First-principles data

[r2SCAN-D4//ωB97X-D3(BJ)] metathesis reaction ReF6 + SiH2Cl2 → ReClF5 + SiH2ClF in the gas phase (remark: not checked against measurements; strong spin-orbit coupling is left out): H(products) − H(reactants) at 298 K = -37.4 kJ mol⁻¹
[PW6B95-D3(BJ)//ωB97X-D3(BJ)] the gas-phase ligand exchange Al(CH3)2Cl + SiH(CH3)3 → AlH(CH3)Cl + Si(CH3)4 (remark: not checked against measurements): H(products) − H(reactants) at 298 K = 3.8 kJ mol⁻¹